DFT results

(010) AgBSe<sub>2</sub> surface (No. 15), terminated by 2 Se, with Ag beneath by r²SCAN+rVV10 -> directionally averaged tensile surface stress 0.5 N/m
boron subarsenide (B<sub>6</sub>As), (10-11) surface, As-terminated, with B beneath by DFT (r2SCAN) -> calculated surface band gap 1.42 eV
stannite Cu<sub>2</sub>HgSiTe<sub>4</sub> (No. 121), lanthanum replacing mercury, in the growth limit that most favours this defect by r²SCAN+rVV10 with HSE06 band edges -> E<sub>form</sub> (E<sub>F</sub> at midgap) 1.91 eV
zircon-type HfSiO<sub>4</sub>, Ag<sub>i</sub> migration, charge state +1 by DFT (r2SCAN) -> migration energy (E<sub>m</sub>) parallel to [0 0 1] 0.03 eV, upper limit of the migration energy for three-dimensional diffusion 2.70 eV
Zr2TiTe6 (C2/m), (20-1) surface, ending in 3 Te over Zr2Ti by r²SCAN+rVV10 -> energy per unit area to cleave the crystal 22.5 meV Å⁻², directionally averaged tensile surface stress 0.0 N/m
C8H14N2O9Sr (C2/c), (20-1) surface, ending in 2 H (out of H2O) over HO2, from the bulk band edges by hybrid DFT (HSE06) -> electron affinity χ 1.2 eV
ilmenite-type MgGeO3 (R-3), Cl on O's site, in the growth that favours it most by r²SCAN with HSE06 band edges (remark: further charges may be stable) -> E<sub>form</sub> (E<sub>F</sub> at midgap) 2.58 eV
La2SiO5 (P21/c), O vacancy, site 4e at 0.11 0.13 0.95, in the growth that favours it most by r²SCAN with HSE06 band edges (remark: further charges may be stable) -> E<sub>form</sub> (E<sub>F</sub> at midgap) -0.04 eV
MnV2Te6 (C2/m) by r²SCAN+rVV10 -> energy per unit area required to peel a layer from the bulk 22.5 meV Å⁻², energy per atom required to isolate a layer from the bulk 94 meV/atom, Fermi-level DOS of the isolated layer 0.43 per eV per atom, monolayer work function 5.04 eV, net magnetic moment of the monolayer 5.74 μB per formula unit
YPtAl (Pnma), (100) surface, ending in Y over Al by DFT (r2SCAN) -> work function 2.8 eV
KDyS<sub>2</sub> (No. 166), potassium self-interstitial by DD-RSH-CAM (remark: 4f levels left out) -> (+/0) level relative to the valence band maximum 3.90 eV, (+/0) level's depth below the conduction band minimum 0.06 eV
monoclinic Gd2O3 (C2/m), (010) surface, ending in Gd2O3 over Gd2O3, from the bulk band edges by DFT (r2SCAN) -> electron affinity χ 0.7 eV; vs experimental value: Gd2O3 (Ia-3): electron affinity 2.5 eV
KLi<sub>2</sub>As (No. 59), neutral potassium monovacancy, K-rich conditions by DFT (r2SCAN) -> energy of formation 1.7 eV
rock-salt RbI, iodine vacancy hopping, charge state +1 by RPA+ on r²SCAN's orbitals -> activation energy for one nearest-neighbor hop (5.23 Å) 0.67 eV
Gd2Mo3O12 (P-421m), (201) surface, ending in O (out of 3 O) over O, O, Gd, 2 O (out of 3 O) and O by DFT (r2SCAN) -> magnetic moment within the atomic spheres of the uppermost Gd atoms 6.82 Bohr magnetons
tetragonal Sr<sub>2</sub>ZnMoO<sub>6</sub>, fluorine replacing oxygen, Wyckoff position 8h (0.22, 0.3, 0), at the chemical potential limit most favourable to the defect by r²SCAN with HSE06 band edges (remark: further charges may be stable) -> defect formation energy at the valence band maximum (q = +1) -2.47 eV, defect formation energy at the valence band maximum (q = 0) 0.57 eV
h-BN (P63/mmc), B on N's site next to Be on B's site by DFT (r2SCAN) (remark: B_N–Be_B(+3) may not be converged) -> metastable (3+/2+) level relative to the valence band maximum 0.82 eV
zinc-blende SiC, boron replacing carbon by r²SCAN with HSE06 band edges (remark: further charges may be stable) -> no. of unpaired electrons for defect charge 0 1, no. of unpaired electrons for defect charge -1 0.00
AlGaN (Al fraction 0.367) (No. 186), chemically disordered alloy by hybrid DFT (HSE06) -> calculated band-gap energy (incl. SOC) 4.00 eV, calculated band gap bowing parameter 0.35 eV
WO(PO<sub>4</sub>) (No. 33), (010) surface, O<sub>2</sub>P-terminated, with O beneath, from the bulk band edges by r²SCAN+U -> ionisation energy 6.8 eV
RbH<sub>2</sub>PO<sub>2</sub> (No. 62), hydrogen monovacancy, equilibrated with the material's decomposition phases, lattice site 4c (-0.02, 0.25, 0.55) by r²SCAN with HSE06 band edges (remark: From another starting structure this defect rearranged the whole cell, so a lower form exists, its energies are upper limits, and its levels may be wrong) -> defect formation energy at the valence band maximum (q = +1) -0.86 eV, defect formation energy at the valence band maximum (q = 0) 1.39 eV, defect formation energy at the valence band maximum (q = -1) 5.73 eV
W<sub>0.75</sub>Cr<sub>0.25</sub>B (No. 141), chemically disordered alloy by DFT (r2SCAN) -> average sphere-integrated spin moment magnitude per Cr atom 1.34 Bohr magnetons
Ca3Bi2Te6 (R-3m), neutral Te vacancy, site 6c at 0 0 0.19, Te-rich by r²SCAN+rVV10 -> energy of formation 2.2 eV
(10-10) Rb<sub>6</sub>HgSe<sub>4</sub> surface (No. 186), terminated by 2 Rb, with Se beneath, from the bulk band edges by hybrid DFT (HSE06) -> ionisation energy 3.8 eV
(100) Nd<sub>7</sub>S<sub>6</sub>Cl<sub>9</sub> surface (No. 13), terminated by a half layer of Cl, with Cl and Nd beneath, from the bulk band edges by hybrid DFT (HSE06) (remark: 4f levels left out) -> electron affinity χ 2.8 eV
Ta<sub>2</sub>PdS<sub>6</sub> (No. 12), tantalum antisite on the palladium site, in the growth limit that most favours this defect by r²SCAN+rVV10 with HSE06 band edges -> E<sub>form</sub> (E<sub>F</sub> at midgap) 2.15 eV
Ni3Ti-type ZrPd<sub>3</sub>, dilute-limit Sb incorporation by DFT (r2SCAN) (remark: it replaces Zr) -> dissolution enthalpy under solute-saturated conditions 0.33 eV, ΔV 1.1 Å³ per solute atom
(10-1) Ca<sub>2</sub>Mg<sub>2</sub>As<sub>3</sub> surface (No. 12), Mg-terminated, with CaAs<sub>2</sub> beneath, from the bulk band edges by DFT (r2SCAN) -> ionisation energy 3.6 eV
BaTi<sub>4</sub>O<sub>9</sub> (No. 59), titanium self-interstitial, in the growth limit that most favours this defect by r²SCAN with HSE06 band edges (remark: further charges may be stable) -> E<sub>form</sub> (E<sub>F</sub> at midgap) -3.35 eV
ZrSn<sub>2</sub>F<sub>8</sub> (No. 12) by r²SCAN+rVV10 -> monolayer electron affinity 1.93 eV, layer thickness z<sub>max</sub> − z<sub>min</sub> from atomic coordinates 3.19 Å, stacking period per layer in the parent crystal 5.24 Å, shortest interlayer contact distance d<sub>min</sub> 3.11 Å
(100) SmEr<sub>3</sub>S<sub>6</sub> surface (No. 11), S-terminated, with Er beneath, from the bulk band edges by DFT (r2SCAN) (remark: 4f levels left out) -> ionisation energy 5.3 eV
(110) In<sub>2</sub>GeSe surface (No. 122), In-terminated, with GeSe beneath, from the bulk band edges by r²SCAN+rVV10 -> ionisation energy 5.0 eV